Computed values

According to r²SCAN+rVV10//rev-vdW-DF2, the reaction Rh(Cp)* + O* → Rh(cyclo[CCHCHCHCH])* + OH* on Rh(100) (remark: this method puts whole depositions too far uphill; an adsorbate's ring lies on the surface, and has nearly left its metal) has a reaction energy (each species adsorbed separately) of -0.28 eV.